| crystal | symmetry | functional | result | experiment |
|---|---|---|---|---|
| Th2PtSi3 | Imm2 | r2SCAN | net magnetization 0.00 μ_B/atom | - |
| reidite (ZrSiO<sub>4</sub>) | I4<sub>1</sub>/a | r2SCAN | theoretical density 5.15 g/cc; decomposition energy (negative if stable) 69 meV/atom; cohesive energy (E<sub>coh</sub>) 6.97 eV per atom | density = 5.16 g/cm³ (reidite, scheelite type) |